DFT results

Q: What does DFT-r2SCAN give for an In atom (bonded to 5 O; 3.42 Å from the defect) at interstitial H (charge -1; as H on metal; nearest metals Zn at 1.7 Å, In at 2.1 Å, Zn at 2.9 Å, Ga at 3.0 Å and In at 3.2 Å) in a-InGaZnO<sub>4</sub> (remark: not checked against measurements; a learned potential made the glass; usually not the lowest form at this charge; includes a lasting rearrangement of the glass; without the cell's charged background, about 0.2 eV higher per unit of positive charge; with the core hole its sign may differ)?
A: The initial-state contribution to the In 1s binding energy shift from the average over In atoms in the defect-free film is -0.18 eV and the initial-state In 1s core-level binding energy shift relative to the same atom in the defect-free structure is -0.01 eV.

Task: estimate the DFT-r2SCAN result for an In atom (bonded to 5 O; 3.95 Å from the defect) at an O vacancy (charge 0; the missing O was bonded to 1 In, 1 Ga and 1 Zn; nearest metals In at 1.4 Å, Zn at 1.9 Å, Zn at 2.7 Å, Ga at 3.1 Å and In at 3.4 Å) in amorphous In-Ga-Zn oxide (In:Ga:Zn = 4:2:3) (remark: not checked against measurements; a learned potential made the glass; with the core hole its sign may differ).
Answer: initial-state contribution to the In 1s binding energy shift from the average over In atoms in the defect-free film -0.24 eV and initial-state In 1s core-level binding energy shift relative to the same atom in the defect-free structure 0.02 eV